| formula | symmetry | case | method | remark | result |
|---|---|---|---|---|---|
| isolated system of one neutral magnesium atom and one neutral lead atom | - | lowest of the calculated electronic states | scalar-relativistic r2SCAN | - | E_HOMO at R = 1.2 Å -4.67 eV; E_HOMO at R = 1.3 Å -4.78 eV; E_HOMO at R = 1.4 Å -4.79 eV; E_HOMO at R = 1.5 Å -4.80 eV; E_HOMO at R = 1.6 Å -4.83 eV; E_HOMO at R = 1.8 Å -4.93 eV |
| single Pd adatom at an A-type step on Pd(111) | - | - | r2SCAN+rVV10 | this method missed its lab check on metal adatoms; the slab's magnetism may be an artefact | adatom adsorption energy at the lower step edge, referenced to the isolated atom (negative if bound) -4.112 eV |
| gaseous Ir(Me-amd)(CO)2 | - | 10 Pa in 100 Pa of N2, Me-amd: N,N'-dimethylacetamidinate | unimolecular rate theory on ωB97M-V//PBE0-D3(BJ) | this method missed its lab check on main-group rates | upper-limit log10 k_tot (k_tot in s⁻¹), single-step unimolecular dissociation, all channels, 100 °C -18.7; upper-limit log10 k_tot (k_tot in s⁻¹), single-step unimolecular dissociation, all channels, 200 °C -10.9; upper-limit log10 k_tot (k_tot in s⁻¹), single-step unimolecular dissociation, all channels, 300 °C -5.8; upper-limit log10 k_tot (k_tot in s⁻¹), single-step unimolecular dissociation, all channels, 400 °C -2.2; lower bound on the temperature at which the total one-step unimolecular decomposition rate reaches 0.01 s⁻¹ 410 °C |
| amorphous indium gallium zinc oxide with an atomic ratio of In:Ga:Zn = 3:1:1 | - | Ga atom (bonded to 4 O; 3.76 Å from the defect) at an O vacancy (charge +2; the missing O was bonded to 2 In and 2 Zn; nearest metals Zn at 2.2 Å, Zn at 2.7 Å, In at 2.9 Å, Ga at 3.1 Å and Ga at 3.1 Å) | DFT (r2SCAN) | such values missed their lab check; a learned potential made the glass | nuclear quadrupole coupling constant C_Q of ⁷¹Ga 23.0 MHz; EFG asymmetry parameter η 0.73 |
| amorphous SiO2 with 4.1 OH per nm² | - | inhibitor layer of aniline (bound by aniline + OH* → C6H6N* + H2O), 1.45 nm² cell, 0.7 molecules per nm² | r2SCAN+rVV10 | one patch of a glass that a learned potential made; the slab has a lower form; this layer may not form | energy of the highest occupied electronic state of the slab with respect to the vacuum level -5.47 eV; conduction band minimum of the slab relative to vacuum -1.69 eV |
| amorphous InGaZnO4 of low density (5.24 g/cm³) | - | Zn atom (bonded to 4 O; 2.74 Å from the defect) at interstitial H (charge +1; as a hydroxyl; nearest metals In at 2.6 Å, Zn at 2.7 Å, Zn at 2.7 Å, Zn at 2.7 Å and Ga at 3.3 Å) | HSE06 on r2SCAN geometries | such values missed their lab check; a learned potential made the glass | ⁶⁷Zn quadrupolar coupling constant C_Q 30.7 MHz |
| fluorinated monoclinic ZrO2(-111), with 18.0 F per nm² | - | reaction Zr* + 4 F* + 2 NH3(g) → Zr vacancy + ZrF4(NH3)2(g) at a top Zr atom (originally bonded to already come out onto the surface, 6.4 Å from its site, and has 6 F), in a rebuilt form of the surface, 1.33 nm² cell | HSE06-D3(BJ)//r2SCAN+rVV10 | not checked against measurements; the surface has many rebuilt forms, and lower ones may exist; the surface is metastable, as it has a lower form | ΔE_rxn per atom removed (overall reaction) 0.67 eV |
| substrate-free HfO2 film with a thickness of 5 cation layers, cut parallel to the (111) plane of the polar Pca21 crystal | - | polar axis ∥ c, double-sided H2O adsorption at 5 per 45 Å² per face | r2SCAN+rVV10 | not checked against measurements | E_rel of the parent crystal (reference: bulk monoclinic P21/c) 44.8 meV per cation |
| the reaction SiClI2* → SiI2* + Cl* on Co/Si-terminated CoSi2(110) | - | - | harmonic transition-state theory on rev-vdW-DF2 | this method missed its lab check on barriers | log10 of the rate constant of the forward reaction in s⁻¹ at 200 °C 8.3; log10 of the rate constant of the forward reaction in s⁻¹ at 300 °C 9.0; log10 of the rate constant of the forward reaction in s⁻¹ at 400 °C 9.6 |
| isolated system of one neutral aluminum atom and one neutral tellurium atom | - | lowest-energy electronic solution found, vs. two non-interacting atoms | scalar-relativistic r2SCAN | not checked against measurements | interaction potential at an internuclear distance of 1.8 Å 1.643 eV; interaction potential at an internuclear distance of 2 Å -1.783 eV; interaction potential at an internuclear distance of 2.2 Å -3.089 eV |
| K adatom on free-standing 1T-phase PtSe2 monolayer with a single Pt monovacancy | - | - | r2SCAN+rVV10 | this method missed its lab check; a much deeper state that heals the lattice may be missing | binding strength at the deepest site, measured from the isolated atom (positive if bound) 2.98 eV; energy of the K atom at its global minimum site, bulk K as reference -2.06 eV; energy at the global minimum site vs. adatom on the pristine sheet -0.95 eV |
| Co | P63/mmc | free-standing 1.06 nm thick (10-10) film, 10 atomic layers, both faces Co-terminated and cut 0.71 Å above the next layer | DFT (PBEsol) | not checked against measurements | energy ΔE above the bulk crystalline phase (T = 0 K) 0.326 eV/atom; excess energy per unit nominal surface area at 0 K 2.69 J/m^2 |